Simulation summary

Crystal; Symmetry; Functional; Conduction-band effective mass [m_e]
chalcopyrite magnesium germanium phosphide; -; r2SCAN; 0.43
K2YSbTe4; P2/m; r²SCAN+rVV10; 0.26
triclinic V3CrMg2O11; P-1, triclinic; r²SCAN+U; 6.60
monoclinic Ag2K2GeBr6; C2/m, monoclinic; r²SCAN+rVV10; 0.50
EuB4O7; Pmn21; r2SCAN; 1.50
C13H11BrO2; P21; r²SCAN+rVV10; 10.00
triclinic C18H14CuN8O8S2; P-1, triclinic; r²SCAN+rVV10; 26.00
tetragonal magnesium indium selenide; I-42m, tetragonal; r²SCAN+rVV10; 0.17
orthorhombic barium disilicide; -; r2SCAN; 0.61
orthorhombic Sn2MgO5; Cmcm, orthorhombic; r2SCAN; 0.30
CsTaOCl4; C2; r²SCAN+rVV10; 2.50
monoclinic InTeO3Cl; P21/c, monoclinic; r²SCAN+rVV10; 1.00
monoclinic Ga2SrSi2O8; C2/c, monoclinic; r2SCAN; 0.47
CsLiBaP2O7; P21/c; r2SCAN; 0.52
monoclinic GaHCl2; C2/c, monoclinic; r²SCAN+rVV10; 1.50
monoclinic CeLaRb2Se4; P2/m, monoclinic; r²SCAN+rVV10; 20.00
monoclinic NpTlBr6; C2/m, monoclinic; r²SCAN+rVV10; 10.00
trigonal Tl6SeS2; P31m, trigonal; r²SCAN+rVV10; 0.51
Sn(SeO3)2; Pa-3; r2SCAN; 0.44
trigonal V2PaKO8; P-3m1, trigonal; r2SCAN; 2.10
tetragonal CaRa3F8; I4/mmm, tetragonal; r2SCAN; 0.52
monoclinic Hf2CsBr9; P2/c, monoclinic; r²SCAN+rVV10; 3.40
triclinic C15H18N2O2; P1, triclinic; r²SCAN+rVV10; 8.10
Fr2SiB4O9; C2; r2SCAN; 0.50
Rb3Tl4Cl8; C2/m; r²SCAN+rVV10; 18.00
monoclinic ScAc2ErO6; P21/c, monoclinic; r2SCAN; 1.20
rhombohedral SnPbNa2F6; R3, rhombohedral; r2SCAN; 0.70
orthorhombic CuRb3Ge4; Pmmn, orthorhombic; r2SCAN; 0.53
orthorhombic GaNaRb2As2; Ibam, orthorhombic; r²SCAN+rVV10; 0.16
NH4AuWSe4; I-4; r²SCAN+rVV10; 2.20
monoclinic NiLuF6; C2/m, monoclinic; r²SCAN+U; 1.90
antiperovskite Na3OI; -; r2SCAN; 0.30